Formula & Space group & System & Theory & Average distance between the defect Mg atom and 3 neighboring C atoms [Å] \\
\hline
4H-SiC & P6$_{3}$mc, No. 186 & pair made of a Mg-for-Si substitution and a S-for-C substitution ($\mathrm{Mg_{Si}}$–$\mathrm{S_{C}}$), 4H polytype, charge state 0, C_3v symmetry & RPBE at r2SCAN's lattice & 2.025 \\